Simulation summary

NiPd12In3 (P4/mmm) by r2SCAN -> Ni 3d electron count per atom (filled states) 8.7, occupied Ni 3d band centre relative to EF -1.76 eV, Pd 4d electron count per atom (filled states) 9.3, occupied Pd 4d band centre relative to EF -2.56 eV, In 5s electron count per atom (filled states) 1.1, occupied In 5s band centre relative to EF -6.04 eV
ordered YPd₂Ga₁.₅Al₀.₅ (#115) by r2SCAN -> Y 4d electron count per atom (filled states) 1.9, occupied Y 4d band centre relative to EF -2.45 eV, Pd 4d electron count per atom (filled states) 9.2, occupied Pd 4d band centre relative to EF -3.68 eV, Ga 4s electron count per atom (filled states) 1.2, occupied Ga 4s band centre relative to EF -6.87 eV